Calculated properties

At the transition-state theory on r2SCAN+rVV10 level, the reaction O-H* + Ru(acac)2(CO)2 → O-Ru(acac)(CO)2* + Hacac (Ru(acac)2(CO)2 = bis(acetylacetonato)dicarbonylruthenium) at a full inhibitor layer of acetic acid (bound by AcOH + OH* → C2H3O2* + H2O; 3.4 per nm²) on amorphous SiO₂ with 4.1 OH/nm² (A = 1.45 nm², P = 10 Pa) (remark: not checked against measurements; crowded by its periodic images; from a constrained structure, not a true saddle; one patch of a glass that a learned potential made; other bonds change too; the slab has a lower form; with estimated vibrations) shows a base-10 logarithm of the per-site net rate in s⁻¹ at 150 °C, assuming no competing reactions of -18.8, a base-10 logarithm of the per-site net rate in s⁻¹ at 250 °C, assuming no competing reactions of -16.0 and a base-10 logarithm of the per-site net rate in s⁻¹ at 350 °C, assuming no competing reactions of -14.1.
According to transition-state theory on rev-vdW-DF2//r2SCAN+rVV10, the reaction O-H* + Mo(MeCp)(CO)2(NO) → O-Mo(CO)2(NO)* + MeCpH (Mo(MeCp)(CO)2(NO) = dicarbonyl(methylcyclopentadienyl)(nitrosyl)molybdenum) at a full inhibitor layer of aniline (bound by aniline + OH* → C6H6N* + H2O; 4.5 per nm²), less one molecule per cell, on amorphous Al2O3 with 7.2 OH per nm² (1.11 nm² cell, gas at 10 Pa) (remark: not checked against measurements; from a constrained structure, not a true saddle; one patch of a glass that a learned potential made; the final products' energy is unknown; the slab has a lower form; with estimated vibrations) has a base-10 logarithm of the per-site net rate in s⁻¹ at 150 °C, assuming no competing reactions of -55.2, a base-10 logarithm of the per-site net rate in s⁻¹ at 250 °C, assuming no competing reactions of -45.1 and a base-10 logarithm of the per-site net rate in s⁻¹ at 350 °C, assuming no competing reactions of -38.2.
At the transition-state theory on rev-vdW-DF2//r2SCAN+rVV10 level, the reaction RuO4 → RuO3* + O* at a full inhibitor layer of HCOOH (bound by HCOOH → CHO2* + ½ H2; 6.7 per nm²), less one molecule per cell, on clean copper (111) surface (A = 1.48 nm², P = 10 Pa) (remark: not checked against measurements; from a constrained structure, not a true saddle; its electronic state is in doubt; the inhibitors move aside, over an unknown barrier; the product can fall back, so it assumes a further step that takes 1 s; with estimated vibrations) shows a base-10 logarithm of the per-site net rate in s⁻¹ at 150 °C, assuming no competing reactions of 0.2, a base-10 logarithm of the per-site net rate in s⁻¹ at 250 °C, assuming no competing reactions of 0.3 and a base-10 logarithm of the per-site net rate in s⁻¹ at 350 °C, assuming no competing reactions of 0.4.
According to transition-state theory on HSE06-D3(BJ)//r2SCAN+rVV10, the reaction O-H* + Hf(MeCp)2Me2 → O-Hf(MeCp)2Me* + CH4 (Hf(MeCp)2Me2 = dimethylbis(methylcyclopentadienyl)hafnium) at a full inhibitor layer of bis(dimethylamino)dimethylsilane (bound by SiMe2(NMe2)2 + H* → SiC4H12N* + C2H7N; 1.7 per nm²), less one molecule per cell, on amorphous HfO2 with 6.7 OH per nm² (1.19 nm² cell, gas at 10 Pa) (remark: not checked against measurements; one patch of a glass that a learned potential made; with estimated vibrations) has a base-10 logarithm of the per-site net rate in s⁻¹ at 150 °C, assuming no competing reactions of -1.5, a base-10 logarithm of the per-site net rate in s⁻¹ at 250 °C, assuming no competing reactions of 0.8 and a base-10 logarithm of the per-site net rate in s⁻¹ at 350 °C, assuming no competing reactions of 0.5.
According to transition-state theory on rev-vdW-DF2//r2SCAN+rVV10, the reaction [C6H13S]* + HfCl4 → Cl* + [C6H13S]HfCl3* at a full inhibitor layer of hexanethiol (bound by HexSH → C6H13S* + ½ H2; 5.7 per nm²), less one molecule per cell, on bare Ru(0001) (1.57 nm² cell, gas at 10 Pa) (remark: not checked against measurements; from a constrained structure, not a true saddle; the product can fall back, so it assumes a further step that takes 1 s; the top may be a constrained point on the way into the layer; with estimated vibrations) has a base-10 logarithm of the per-site net rate in s⁻¹ at 150 °C, assuming no competing reactions of -7.9, a base-10 logarithm of the per-site net rate in s⁻¹ at 250 °C, assuming no competing reactions of -7.2 and a base-10 logarithm of the per-site net rate in s⁻¹ at 350 °C, assuming no competing reactions of -8.0.
At the transition-state theory on rev-vdW-DF2//r2SCAN+rVV10 level, the reaction HfCp(OMe)3 → C8H13HfO3* + H* (by C-H scission; HfCp(OMe)3 = (cyclopentadienyl)trimethoxohafnium) at a full inhibitor layer of bis(dimethylamino)dimethylsilane (bound by SiMe2(NMe2)2 → SiC4H12N* + C2H6N*; 1.3 per nm²), less one molecule per cell, on clean tungsten (110) surface (A = 1.48 nm², P = 10 Pa) (remark: not checked against measurements; with estimated vibrations) shows a base-10 logarithm of the per-site net rate in s⁻¹ at 150 °C, assuming no competing reactions of 4.1, a base-10 logarithm of the per-site net rate in s⁻¹ at 250 °C, assuming no competing reactions of 4.1 and a base-10 logarithm of the per-site net rate in s⁻¹ at 350 °C, assuming no competing reactions of 4.1.
At the transition-state theory on rev-vdW-DF2//r2SCAN+rVV10 level, the reaction C3H8Cl2NSi* + H* → C3H9Cl2NSi at a full inhibitor layer of trichloro(propyl)silane (bound by Si(nPr)Cl3 + H* → SiC3H7Cl2* + HCl; 2.6 per nm²) on a-Si₃N₄ with 4.3 NH₂/nm² and 4.3 NH/nm² (simulation cell cross-section 1.16 nm²) (remark: r2SCAN+rVV10 missed its lab check on layers' densities and losses; its edge-sharing tetrahedra may be unusually reactive; one patch of a glass that a learned potential made; other bonds change too; the loss may only thin the layer; the slab has a lower form) shows a base-10 logarithm of the per-site net rate in s⁻¹ at 150 °C, assuming no competing reactions of -17.2, a base-10 logarithm of the per-site net rate in s⁻¹ at 250 °C, assuming no competing reactions of -11.4, a base-10 logarithm of the per-site net rate in s⁻¹ at 350 °C, assuming no competing reactions of -7.4 and a base-10 logarithm of the per-site net rate in s⁻¹ at 450 °C, assuming no competing reactions of -4.5.
According to transition-state theory on optB88-vdW//r2SCAN+rVV10, the reaction HfCl4 → HfCl3* + Cl* at a full inhibitor layer of acetic acid (bound by AcOH → C2H3O* + O* + ½ H2; 3.9 per nm²), less one molecule per cell, on clean molybdenum (110) surface (A = 1.54 nm², P = 10 Pa) (remark: not checked against measurements; from a constrained structure, not a true saddle; the product can fall back, so it assumes a further step that takes 1 s; with estimated vibrations) has a base-10 logarithm of the per-site net rate in s⁻¹ at 150 °C, assuming no competing reactions of 2.6, a base-10 logarithm of the per-site net rate in s⁻¹ at 250 °C, assuming no competing reactions of 2.1 and a base-10 logarithm of the per-site net rate in s⁻¹ at 350 °C, assuming no competing reactions of 1.8.